DFT results

Within HSE06 hybrid DFT, the (0001) RhIr2 surface (P-3m1) (19.8 Å film) is found to have a calculated band gap Eg of 0.00 eV. Within GGA-PBEsol, a neutral P vacancy (VP) (next to 2 Nb, 3 Ta and 1 W) in WNbTa4P6 (Imm2) (36-atom cell) is found to have a DOS within ~0.4 eV of EF of 0.338 states/eV per atom. Within GGA-PBEsol, the (100) BiUTe surface (P4/nmm) (6.5 Å film) is found to have an electron work function of 3.97 eV. Within rVV10, a Lu-for-Hf substitution (LuHf) in hafnium trisulfide (P21/m) (1 in 8) (remark: doubtful) is found to have an energy of substitution of 0.49 eV. Within r²SCAN+SOC, a neutral Pt vacancy (VPt) (site 2 of 4) in ZnPt4SrSb (P-1) (42-atom cell, from the pure elements) (remark: doubtful: it includes the strain energy of another functional's geometry) is found to have a defect formation energy of 1.98 eV. Within r2SCAN meta-GGA, the (11-20) RhRu5 surface (P-6m2) (5.4 Å film) is found to have an electron work function of 4.55 eV. Within HSE06 hybrid DFT, Ni12VSb3 (P4/mmm) is found to have a DOS within ~0.4 eV of EF of 0.497 states/eV per atom. Within r2SCAN meta-GGA, PtCo2RuAl4 (I4/mmm) is found to have a mass density of 8.617 g/cm³, a mean nearest-neighbor separation of 2.503 Å, a unit-cell edge length a of 4.164 Å, a lattice constant c of 23.20 Å, a mean separation ⟨d⟩ between cobalt and its 8 closest neighbors of 2.502 Å and a mean separation ⟨d⟩ between ruthenium and its 8 closest neighbors of 2.514 Å. CoFe2Mn2 (R3m) was studied in r2SCAN meta-GGA, where its formation enthalpy equals 0.59 eV per atom. Within TPSS, Al6AsSb5 (C2) is found to have a calculated smallest direct gap of 1.205 eV. the (110) MoV2Ti surface (Fm-3m) (6.5 Å film) was studied in HSEsol (remark: doubtful: it includes the strain energy of another functional's geometry), where its specific surface energy equals 2.67 J/m². A 2D form of SbSe2 (C2/m) (2 layers) was studied in r²SCAN+D3(BJ), where its electron affinity (EA) equals 3.91 eV. Within SG4, a Bi-for-Zr substitution (BiZr) (site 1 of 2) in TaZr4Hf3N8 (R-3m) (1 in 8) is found to have a DOS within ~0.4 eV of EF of 0.353 states/eV per atom. A neutral O vacancy (VO) (next to 1 Cr and 2 Pd) in a sheet of Pd2CrO6 (27-atom cell) was studied in GGA-PBEsol (remark: doubtful: the run may have ended in a false, metastable or unconverged electronic or spin state), where its VBM depth below vacuum equals 6.87 eV. Sn substituting for In in Li2AgInCl6 (R3) (1 in 4) was studied in GGA-PBEsol, where its energy of substitution equals 1.03 eV. A thin film exposing the (101) face of CrW2 (about 12 Å thick ({310} on the underlying cubic axes)) was studied in rMS-RPBEl, where its electron work function equals 3.62 eV.